Calculated properties

r2SCAN meta-GGA run on Ca3Cu2Zn3 (Cmcm) finished: magnetic moment = 0.0 μB/atom
r2SCAN meta-GGA run on YAgSnSb (P4/nmm, tetragonal) finished: magnetic moment = 0.0 μB/atom
r2SCAN meta-GGA run on MnPt₈ (I4/mmm, tetragonal) finished: magnetic moment = 0.6 μB/atom
r2SCANh run on ScCrO3 (Pnma) finished: magnetic moment = 0.0 μB/atom
r2SCAN meta-GGA run on LaPdIn₄ (Cmcm, orthorhombic) finished: magnetic moment = 0.0 μB/atom
r2SCAN+rVV10 run on Hf₂NbGe₂ (P4/mbm, tetragonal) finished: magnetic moment = 0.0 μB/atom
r2SCAN meta-GGA run on Hf₂Co₃Ni₄ (C2, monoclinic) finished: magnetic moment = 0.5 μB/atom
r2SCAN+rVV10 run on Mg4GeSi (R-3m) finished: magnetic moment = 0.0 μB/atom